Computed values

| Formula | Symmetry | System | Theory | Remark | Result | experiment |
|---|---|---|---|---|---|---|
| CsPdBr3 | C2/m, monoclinic | (100) in-plane biaxial strain of +4.5% | r2SCAN+D3(BJ)-ATM | - | lowest zone-center optical phonon frequency (negative if imaginary) 20.29 cm⁻¹; relative permittivity εr (electronic contribution, averaged over directions) 3.493; orientationally averaged refractive index in the long-wavelength limit 1.869 | - |
| MoZnAl2 | I-4m2, tetragonal | - | PET-OMat-S (machine-learned potential) | - | lowest zone-center optical phonon frequency (negative if imaginary) 141.9 cm⁻¹ | - |
| SiBr4 | I-42m, tetragonal | at a pressure of 1 GPa | r2SCAN+D3(BJ) | - | lowest zone-center optical phonon frequency (negative if imaginary) 53.47 cm⁻¹ | - |
| CrB4 | Immm, orthorhombic | +0.8% uniaxial deformation along [100] | DFT (PBEsol) | - | lowest zone-center optical phonon frequency (negative if imaginary) 399.8 cm⁻¹ | - |
| CdSnF6 | P312, trigonal | constrained to the MgSnF6 lattice | DFT (r2SCAN) | - | lowest zone-center optical phonon frequency (negative if imaginary) 43.86 cm⁻¹; relative permittivity εr (electronic contribution, averaged over directions) 2.388; orientationally averaged refractive index in the long-wavelength limit 1.545; birefringence (ne − no) 0.005 | - |
| KLi2BN2 | I4/mmm | - | PET-OMAD-S+D3(BJ) (machine-learned potential) | - | lowest zone-center optical phonon frequency (negative if imaginary) 155.2 cm⁻¹; direction-averaged lattice contribution to the thermal conductivity at 300 K 6.814 W/m·K; phonon thermal conductivity perpendicular to the c-axis at 300 K 7.653 W/m·K; c-axis phonon thermal conductivity κph at T = 300 K 5.135 W/m·K; average κL at 300 K (isotopically pure) 6.914 W/m·K | - |
| CrB-type YGe | - | -2.4% uniaxial deformation along [100] | DFT (PBEsol) | - | lowest zone-center optical phonon frequency (negative if imaginary) 110.3 cm⁻¹ | - |
| RhSn | P63/mmc | on the lattice of RhBi | DFT (PBEsol) | - | lowest zone-center optical phonon frequency (negative if imaginary) 107.2 cm⁻¹ | - |
| HfMo3N4 | Pm-3m, cubic | - | DFT (PBEsol) | - | lowest zone-center optical phonon frequency (negative if imaginary) -327.9 cm⁻¹ | - |
| chalcopyrite CuAlSe2 | I-42d, tetragonal | (100) in-plane biaxial strain of -1% | DFT (r2SCAN) | - | lowest zone-center optical phonon frequency (negative if imaginary) 62.84 cm⁻¹; relative permittivity εr (electronic contribution, averaged over directions) 6.948; orientationally averaged refractive index in the long-wavelength limit 2.636 | unstrained CuAlSe2 (chalcopyrite, I-42d): electronic permittivity = 6.3 (from refractive index squared), refractive index = 2.6 |
| NaIn3As2Te2 | P-4m2, tetragonal | - | DFT (PBEsol) | - | lowest zone-center optical phonon frequency (negative if imaginary) 21.20 cm⁻¹ | - |
| FeGe2 | P4_2/mnm, tetragonal | - | hybrid DFT (HSE06) | - | lowest zone-center optical phonon frequency (negative if imaginary) 78.19 cm⁻¹ | - |
| SrCaAu2Zn | Imm2 | - | DFT (PBEsol) | - | lowest zone-center optical phonon frequency (negative if imaginary) 57.58 cm⁻¹ | - |
| BaPdInGa | R3m, rhombohedral | - | DFT (PBEsol) | - | lowest zone-center optical phonon frequency (negative if imaginary) 73.70 cm⁻¹ | - |
| Sc3Ag2Zn3 | P-62m | - | DFT (PBEsol) | - | lowest zone-center optical phonon frequency (negative if imaginary) 25.11 cm⁻¹ | - |
| Nb2Pt3 | Immm, orthorhombic | - | DFT (r2SCAN) | - | lowest zone-center optical phonon frequency (negative if imaginary) 83.16 cm⁻¹ | - |
| KGeAs | P3m1, trigonal | - | DFT (PBEsol) | - | lowest zone-center optical phonon frequency (negative if imaginary) 93.67 cm⁻¹ | - |
| ZrIrRhIn | I-4m2, tetragonal | - | hybrid DFT (HSE06) | - | lowest zone-center optical phonon frequency (negative if imaginary) 136.0 cm⁻¹ | - |
| SnGe3S2Se2 | R3m, rhombohedral | - | DFT (PBEsol) | - | lowest zone-center optical phonon frequency (negative if imaginary) 51.25 cm⁻¹ | - |
| In3GaN2As2 | Cm, monoclinic | (010) in-plane biaxial strain of -0.5% | DFT (r2SCAN) | - | lowest zone-center optical phonon frequency (negative if imaginary) 48.10 cm⁻¹ | - |
| CdZn5S4Se2 | P3m1, trigonal | - | hybrid DFT (HSE06) | - | lowest zone-center optical phonon frequency (negative if imaginary) 32.79 cm⁻¹ | - |
| NS | P2_1/c, monoclinic | - | HSE06+D3 | doubtful: a label or description may not fit the structure that was computed | lowest zone-center optical phonon frequency (negative if imaginary) 62.22 cm⁻¹ | - |
| hexagonal TiB2 | - | - | DFT (r2SCAN) | - | lowest zone-center optical phonon frequency (negative if imaginary) 520.0 cm⁻¹ | - |
| ordered ZnS0.4Te0.6 | Imm2, orthorhombic | - | DFT (PBEsol) | - | lowest zone-center optical phonon frequency (negative if imaginary) 45.00 cm⁻¹ | - |
| B2 MnPd | Pm-3m, cubic | +1.8% [110]/[001] shear strain | MACE-MPA-0 (machine-learned potential) | not the ground state | lowest zone-center optical phonon frequency (negative if imaginary) 175.7 cm⁻¹ | - |
| tau-MnAl | - | - | HSE03 | doubtful | lowest zone-center optical phonon frequency (negative if imaginary) 249.3 cm⁻¹ | - |
| Sc4AsS4 | I4/m | - | DFT (PBEsol) | - | lowest zone-center optical phonon frequency (negative if imaginary) 88.74 cm⁻¹; phonon contribution to the basal-plane electrical resistivity at 300 K 32.58 micro-ohm cm; c-axis ρe-ph at 300 K 28.33 micro-ohm cm; λe-ph 0.240; electron mean free path (EMFP) at 300 K 9.581 nm | - |
| MgTaRu2 | Fm-3m, cubic | - | DFT (PBEsol) | - | lowest zone-center optical phonon frequency (negative if imaginary) 151.2 cm⁻¹; λe-ph 0.340; electron mean free path (EMFP) at 300 K 7.417 nm | - |
| InGaSSe | P63mc | - | r2SCAN+D3(BJ) | - | lowest zone-center optical phonon frequency (negative if imaginary) 18.18 cm⁻¹ | - |
| TaCu2Al | Fm-3m, cubic | - | EAM (force field) | - | lowest zone-center optical phonon frequency (negative if imaginary) 165.9 cm⁻¹ | - |
| K2AlO2F | P-3m1, trigonal | constrained to the K2RhO2F lattice | hybrid DFT (HSE06) | - | lowest zone-center optical phonon frequency (negative if imaginary) 90.06 cm⁻¹ | - |
| Ga2MoWO8F2 | P-4m2, tetragonal | - | PET-OMat-S+D3(BJ) (machine-learned potential) | - | lowest zone-center optical phonon frequency (negative if imaginary) 46.65 cm⁻¹ | - |